Computed values

* Cu3Sc3SiSe8 (P-4), -3.6% biaxial strain in the (001) plane, other dimensions held: PET-OMAD-S (machine-learned potential) (remark: without LO-TO splitting) top optical phonon 423 cm-1
* LuAlO3 (R-3c): r2SCANh computed smallest direct gap 6.928 eV
* Al5NP4 (Imm2): GFN1-xTB (tight binding) bulk modulus 72 GPa
* WTi3C4 (I4/mmm): r²SCAN density of states within about 0.2 eV of the Fermi level 0.282 states/eV per atom
* La3YO (Pm-3m): r²SCAN electron-phonon coupling constant λ 0.527, electrons' mean free path at 300 K 4.269 nm
* Cd2Hg2SeTe3 (Pmm2): PET-OMat-S (machine-learned potential) bulk modulus 35 GPa
* Ca2AuPd (P4/mmm): MACE-MPA-0 (machine-learned potential) energy of formation -0.74 eV/atom
* BiAlPAs (R3m): MS-PBEl volume 27.8 Å³/atom
* TiPtSi (P-62m): GGA-PBEsol elastic Debye temperature 424.9 K
* MgCd3Zn2Se6 (P3m1): r²SCAN mean electron mass 0.13 m_e
* YSc2GaN4 (Pmm2): PET-OMAD-S (machine-learned potential) lowest optical phonon at the zone centre (negative if imaginary) 116.8 cm⁻¹
* LaIrGa5 (P4/mmm): GGA-PBEsol bulk modulus 96 GPa
* rock-salt ZrC (Fm-3m), uniaxial [111] strain of -2%: SG4 density of states within about 0.2 eV of the Fermi level 0.153 states/eV per atom, mean Fermi velocity 5.374 10⁵ m/s, energy relative to the unstrained cell 6.291 meV/atom, uniaxial stress, positive in tension -7.772 GPa
* VPdGa2 (P4/mmm): HSE bulk modulus 165 GPa
* Pd2NiSn4 (R-3m): r²SCAN (remark: without LO-TO splitting) top optical phonon 239 cm-1
* Ta3PtN (Pm-3m): BEEF-vdW lowest optical phonon at the zone centre (negative if imaginary) 86.84 cm⁻¹
* RhPtZnGa (Pmmm): HSE volume 13.9 Å³/atom
* AlN (F-43m), +3% isotropic strain within the (001) plane: HSE computed band gap 4.29 eV; vs experimental value: unstrained AlN (zincblende, F-43m): band gap = 5.34 eV
* TlGaO2Cl2 (C2/c): HSE06+D3(BJ) energy of formation -1.20 eV/atom
* SnGeS4 (I-4), +3% isotropic strain within the (100) plane: GGA-PBEsol (remark: without LO-TO splitting) top optical phonon 380 cm-1
* Ag2Ru5 (I4/mmm), on the lattice of Ag2Cu5: GGA-PBEsol lowest optical phonon at the zone centre (negative if imaginary) 110.5 cm⁻¹
* MoRh2Cu (I4/mmm): GGA-PBEsol bulk modulus 271 GPa
* Cu2Al3 (P-3m1), +2% uniaxial strain along [11-20], other dimensions held: PET-MAD-S 1.6 (machine-learned potential) (remark: without LO-TO splitting) top optical phonon 355 cm-1
* Pd6AgAu3Sb2 (Cm): LDA density of states within about 0.4 eV of the Fermi level 0.419 states/eV per atom